tetragonal AlGaInTe4 (space group P-42_1m, #113), ordering with P-4 symmetry, 33% of pairs unlike by HSEsol => electronic DOS in a window of about ±0.4 eV centered on the Fermi energy 0.229 states/eV per atom